wurtzite magnesium oxide(11-20) slab, t_film = 16.5 Å; rigid-ion Morse (force field); surface energy: 1.28 J/m2; vs experiment: MgO (Fm-3m): surface energy 1.2 J/m² (298 K)
HfNbAlC [P-3m1], N substitutional on C (next to 6 Nb), 1 out of 8; PET-OMAD-S (machine-learned potential); substitution energy: -1.03 eV
ZnCd2Se2Te [P3m1], (11-20) surface, 6.6 Å film; r2SCAN meta-GGA; surface energy: 0.37 J/m2
Be3ZnS2Se2(11-20) slab [R3m], t_film = 7.2 Å; PET-OMat-S (machine-learned potential); surface energy: 0.29 J/m2
Hf2ZrSnO8 [I-42m]; DFT-LDA; hole mass (harmonic mean over directions): 1.446 m_e
sphalerite-type cadmium telluride; HSE06@PBE; calculated band gap: 1.50 eV; vs experiment: band gap 1.5 eV (zinc blende)
LiCaMg2 [P4/mmm], (110) surface, 10.2 Å film; DFT (PBE) (remark: doubtful); density of states within about 0.2 eV of the Fermi level: 0.817 states/eV per atom
MoSTe [P-3m1], sheet, 2L; PET-OMat-S+D3(BJ) (machine-learned potential); cleavage energy: 0.50 J/m2
ordered Mg0.5Hg0.5Se(11-20) slab [R3m], t_film = 10.7 Å; SevenNet-0 (machine-learned potential); surface energy: 0.30 J/m2
Na3Cl2Br(110) slab [I4/mmm], t_film = 11.4 Å; DFT-LDA; calculated smallest direct gap: 4.540 eV
ferroelectric lithium tantalate(11-20) slab [R3c], t_film = 10.3 Å; DFT-LDA; electron affinity: 3.64 eV
NaLiMnTa3O8 [R3m]; DFT (PBE) (remark: doubtful: it includes the strain energy of another functional's geometry); energy of mixing from Li2MnTa3O8 and Na2MnTa3O8 in the R3m structure: 1.729 meV/atom
LiFeN [P63mc]; PET-OMat-S (machine-learned potential); elastic constant C44: 20.25 GPa; Poisson's ratio (Hill average): 0.303; longitudinal speed of sound in a polycrystal: 5.494 km/s; transverse speed of sound in a polycrystal: 2.919 km/s; elastic Debye temperature: 440.5 K
C54 titanium disilicide(001) slab [Fddd], t_film = 4.3 Å; DFT (PBE); surface energy: 1.82 J/m2
ordered BeSe0.5S0.5 [P-4m2]; DFT (PBE); static dielectric constant: 7.6
NiAsP(010) slab [Pca21], t_film = 16.7 Å; r2SCAN meta-GGA; work function: 4.90 eV
monoclinic KO3Cl(010) slab, t_film = 14.0 Å; HSE06@PBE; electron affinity: 0.93 eV
CoNiSi4(101) slab [P4/mmm], t_film = 9.3 Å; PW91; work function: 4.96 eV
HfNi3 [P63/mmc], (0001) surface, 10.7 Å film; DFT (PBE); surface energy: 2.00 J/m2
Na6AsPS8 [P-4]; PBE+D3; hole mass (harmonic mean over directions): 0.991 m_e
ordered W0.5Mo0.5SSe [Pm]; r2SCAN+D3(BJ); volume: 19.2 Å³/atom
titanium aluminide [C2/m]; DFT (PBEsol); density of states within about 0.2 eV of the Fermi level: 0.652 states/eV per atom; mean Fermi velocity: 3.334 10⁵ m/s
rhombohedral bismuth ferrite [R3c]; DFT (PBE) (remark: not the ground state; doubtful); density of states within about 0.4 eV of the Fermi level: 0.566 states/eV per atom
NiCu3(110) slab [Pmmm], t_film = 8.3 Å; DFT (PBE); work function: 4.85 eV